gaseous Pt(CO)2, name: dicarbonylplatinum / B2GP-PLYP-D3(BJ)//ωB97X-D3(BJ) (remark: not checked against measurements) / vertical ionization energy: 9.07 eV / vertical electron affinity: 0.68 eV / adiabatic electron affinity: 0.88 eV / anion vertical detachment energy: 0.95 eV
gaseous SiEt2, name: diethylsilicon / PBE0-D3(BJ)//ωB97X-D3(BJ) (remark: not checked against measurements) / vertical ionization energy: 7.79 eV / adiabatic ionization energy: 7.31 eV / vertical electron affinity: 0.52 eV / anion vertical detachment energy: 0.71 eV
gaseous SiH2(NMe3), name: dihydrido(trimethylamine)silicon / B2GP-PLYP-D3(BJ)//ωB97X-D3(BJ) (remark: not checked against measurements) / vertical ionization energy: 7.09 eV / adiabatic ionization energy: 6.44 eV
gaseous Co(allyl)(CO), name: (allyl)(carbonyl)cobalt / ωB97M-V//ωB97X-D3(BJ) (remark: not checked against measurements; spin-contaminated) / vertical ionization energy: 6.99 eV / adiabatic ionization energy: 6.77 eV